Calculated properties

Task: estimate the r2SCAN+rVV10 result for N2O adsorbed on fluorinated bixbyite Y2O3(111), with 3.1 bridging F per nm² (coverage 0.52 per nm², intact).
Answer: min. d(O–Y), adsorbate O to surface Y 2.63 angstrom, largest adsorption-induced change in N-O bond length 0.010 angstrom and largest Δr(N–N) upon adsorption -0.007 angstrom